{"formula": "Sr2DyRuO6", "sg": "P21/c", "case": "(10-1) surface, ending in O over O and O", "xc": "r²SCAN", "outer atoms move out from slab middle (O) [Å]": -0.34}
{"formula": "In3AsP2", "sg": "Cc", "case": "(010) face, In2AsP-terminated, with In2P2 beneath, from the bulk band edges", "xc": "HSE06", "ionization potential [eV]": 5.46}
{"formula": "Cu2MgSnTe4", "sg": "I-42m", "case": "substitutional N on the Te site (N_{Te}), at the chemical potential limit most favorable to the defect", "xc": "r2SCAN+rVV10 with HSE06 band edges", "formation energy with Fermi level at valence band top (charge 0) [eV]": 3.05, "formation energy with Fermi level at valence band top (charge -1) [eV]": 3.11}
{"formula": "Ba2P", "sg": "P-3m1", "xc": "r2SCAN+rVV10", "energy of formation [eV per atom]": -1.02}